## Al₂Pt₂Mg [Pmmn, No. 59]
DFT-r2SCAN results
D(EF) with spin-orbit interaction: 0.40 per eV per atom
cohesive energy with SOC: 4.75 eV per atom

## RuNiY₆ [Pmc2₁, No. 26]
DFT-r2SCAN results
mean atomic volume: 26.8 Å3/atom

## SnAuAs [C2, No. 5]
r2SCAN+rVV10 results
D(EF) with spin-orbit interaction: 0.014 per eV per atom

## Al₂Ta₃C [P4₁32, No. 213]
DFT-r2SCAN results
N(EF): 0.28 per eV per atom